{"compound": "C10F8N2", "space_group": "P21/c", "method": "r2SCAN+D3(BJ)", "mean distance between the F site and its first-shell neighbors [Å]": 1.333}
{"compound": "F3I", "space_group": "P-1", "method": "HSE06+D3", "mean distance between the F site and its first-shell neighbors [Å]": 2.087}
{"compound": "C10F4N4S4", "space_group": "P21/c", "method": "r2SCAN+D3(BJ)", "mean distance between the F site and its first-shell neighbors [Å]": 1.322}
{"compound": "C6H4FNO", "space_group": "P21", "method": "r2SCAN+D3(BJ)", "mean distance between the F site and its first-shell neighbors [Å]": 1.338}
{"compound": "C10H10F4N2Zn", "space_group": "P21/c", "method": "r2SCAN+D3(BJ)", "mean distance between the F site and its first-shell neighbors [Å]": 1.889}
{"compound": "C6HF2N3O6", "space_group": "C2", "method": "HSE06+D3", "mean distance between the F site and its first-shell neighbors [Å]": 1.315}
{"compound": "Cs2F4O2Pu", "space_group": "C2/m", "method": "DFT-PBEsol", "mean distance between the F site and its first-shell neighbors [Å]": 2.168}